{"compound": "bilayer with MgAl₂Se₄ on top of GaSe", "method": "r2SCAN+rVV10", "binding energy per unit area [meV/Å²]": 11.7, "d_int [Å]": 3.56, "interface dipole (ID) [eV]": -0.0456}
{"compound": "CaCrO₄ (100)/CuAlTe₂ (103) interface", "method": "r2SCAN+rVV10 with HSE06 band edges", "E_v(film) - E_v(substrate) [eV]": -2.83, "E_c(film) - E_c(substrate) [eV]": -1.39}
{"compound": "RbNdS₂ (101̄4)/LiAlGe (110)", "method": "r2SCAN+rVV10", "work of interfacial separation [J/m²]": 0.757, "shortest film–substrate distance [Å]": 2.35, "dipole-induced potential shift at the interface [eV]": -1.34}
{"compound": "hexagonal NbN (101̄0)/Cu (100)", "method": "r2SCAN+rVV10", "work of interfacial separation [J/m²]": 2.02, "shortest film–substrate distance [Å]": 2.00, "interfacial contact potential [eV]": 0.894}